According to PBEsol ΔSCF on r2SCAN+rVV10 geometries, a surface Ru atom (bonded to H, 6 Al and 4 Ru, and to C and Al of the adsorbate; 0.2 Å above the adsorbate-free surface's top heavy atom) beside intact adsorbed AlEt3 on clean (110) surface of RuAl (surface coverage 1.00 nm⁻²) (remark: its lab check passed, but had no case like this) has a ΔE_B(Ru 3d5/2) relative to the substrate line of 0.17 eV.